With r²SCAN, we obtain for the 193Ir Mössbauer spectrum of La2IrPt3Sb4 (space group P-4m2) a quadrupole splitting ΔE_Q of Ir of -2.37 mm/s, an iridium electric field gradient (V_zz) of -15.4 ×10²¹ V/m² and an EFG asymmetry (Ir) of 0.00.
Calculations on the 193Ir Mössbauer spectrum of BaIr6Al12 (space group R-3m, #166) with r²SCAN yield a quadrupole splitting ΔE_Q of Ir of -1.53 mm/s, an iridium electric field gradient (V_zz) of -9.23 ×10²¹ V/m² and an EFG asymmetry (Ir) of 0.68.
With r²SCAN, we obtain for the 197Au Mössbauer spectrum of Zr3RhPtAuZn3 (space group P-6, #174) a quadrupole splitting ΔE_Q of Au of 2.12 mm/s, a gold electric field gradient (V_zz) of 20.0 ×10²¹ V/m² and an EFG asymmetry (Au) of 0.00.
Calculations on the 193Ir Mössbauer spectrum of Co2Rh9Ir (space group P4/mmm, #123) with r²SCAN yield a quadrupole splitting ΔE_Q of Ir of -0.30 mm/s, an iridium electric field gradient (V_zz) of -1.97 ×10²¹ V/m² and an EFG asymmetry (Ir) of 0.00.
With r²SCAN, we obtain for the 193Ir Mössbauer spectrum of Ir2AuBe3 (space group P4/mmm, #123) a quadrupole splitting ΔE_Q of Ir of 1.03 mm/s, an iridium electric field gradient (V_zz) of 6.71 ×10²¹ V/m² and an EFG asymmetry (Ir) of 0.00.
Calculations on the 197Au Mössbauer spectrum of AgAuBr2F3 (space group P-1, #2) with r²SCAN yield a quadrupole splitting ΔE_Q of Au of -0.71 mm/s, a gold electric field gradient (V_zz) of -6.73 ×10²¹ V/m² and an EFG asymmetry (Au) of 0.06.
With r²SCAN, we obtain for the 197Au Mössbauer spectrum of AuP2 (space group C2/c, #15) a quadrupole splitting ΔE_Q of Au of 3.78 mm/s, a gold electric field gradient (V_zz) of 35.5 ×10²¹ V/m² and an EFG asymmetry (Au) of 0.16.
With r²SCAN, we obtain for the 197Au Mössbauer spectrum of Ag4AuZn4 (space group I4/mmm, #139) a quadrupole splitting ΔE_Q of Au of -0.81 mm/s, a gold electric field gradient (V_zz) of -7.66 ×10²¹ V/m² and an EFG asymmetry (Au) of 0.00.
Calculations on the 197Au Mössbauer spectrum of AuNb8Se20 (space group C2/m, #12) with r²SCAN+rVV10 yield a quadrupole splitting ΔE_Q of Au of 2.64 mm/s, a gold electric field gradient (V_zz) of 24.5 ×10²¹ V/m² and an EFG asymmetry (Au) of 0.30.
With r²SCAN, we obtain for the 197Au Mössbauer spectrum of Mg2AuGa2 (space group C2/m, #12) a quadrupole splitting ΔE_Q of Au of -2.36 mm/s, a gold electric field gradient (V_zz) of -20.0 ×10²¹ V/m² and an EFG asymmetry (Au) of 0.84.
With r²SCAN, we obtain for the 193Ir Mössbauer spectrum of TiRh2Ir (space group P4/mmm, #123) a quadrupole splitting ΔE_Q of Ir of -1.18 mm/s, an iridium electric field gradient (V_zz) of -7.63 ×10²¹ V/m² and an EFG asymmetry (Ir) of 0.00.
With r²SCAN, we obtain for the 193Ir Mössbauer spectrum of HfIrGe (space group P-62m, #189) a quadrupole splitting ΔE_Q of Ir of -1.29 mm/s, an iridium electric field gradient (V_zz) of -8.37 ×10²¹ V/m² and an EFG asymmetry (Ir) of 0.02.